Computed values

When a single Cr adatom on Cu(100) is calculated with transition-state theory on r2SCAN+rVV10 (remark: this method missed its lab check on barriers), the k_hop per path along the easiest direction (T = 25 °C) is 1.7e+06 s⁻¹, the k_hop per path along the easiest direction (T = 100 °C) is 3.1e+07 s⁻¹, the k_hop per path along the easiest direction (T = 250 °C) is 8.5e+08 s⁻¹ and the k_hop per path along the easiest direction (T = 400 °C) is 5.3e+09 s⁻¹.